Computed values

Task: estimate the r2SCAN's bands fitted to HSE06's (without spin-orbit coupling) result for BiRhTe (P2_13) (temperature: 600, bands: hse06, doping: 19).
Answer: input band gap at the HSE06 level (below zero for overlapping bands) 0.36 eV